HSE06 predicts that an orthorhombic FePd3Cu(001) slab (No. 63) (7.7 Å slab) (remark: doubtful: the cells may be in different spin or electronic states, so their differences needn't come from the stated change) has a net spin moment of 0.83 μB/atom.
PBEsol gives the (11-20) surface of Ir2InO6 (P-31m) (5.1 Å film) a net spin moment of 0.11 μB/atom.
PBEsol predicts that an orthorhombic CoNiGeSi(110) slab (No. 25) (8.9 Å slab) (remark: doubtful: the cells may differ in a second way, such as a distortion that only some of them made, so their differences needn't come from the stated change) has a net spin moment of 0.00 μB/atom.
optPBE-vdW gives orthorhombic TlMnCl3 (No. 62) a net spin moment of 1.00 μB/atom.